amorphous HfO₂ with 6.7 OH/nm², reaction [C6H4N3]* + Hf(NMe2)4 → NMe2* + [C6H4N3]Hf(NMe2)3* (Hf(NMe2)4 = tetrakis(dimethylamido)hafnium) at a full inhibitor layer of benzotriazole (bound by benzotriazole + OH* → C6H4N3* + H2O; 4.2 per nm²), 1.19 nm² cell | optB88-vdW//r2SCAN+rVV10 (remark: not checked against measurements; a product has no bond to the surface, and might desorb; one patch of a glass that a learned potential made) | energy change of reaction from isolated reactants to adsorbed products -0.74 eV